First-principles data

formula, symmetry, theory, remark, highest optical phonon frequency at Γ [1/cm]
ZrWS3Se, P3m1, GFN1-xTB (tight binding), doubtful: it relaxed to a cell whose proportions differ from the given one's by over 8%; without LO-TO splitting, 378
OsAl2, I4/mmm, DFT-r2SCAN, without LO-TO splitting, 472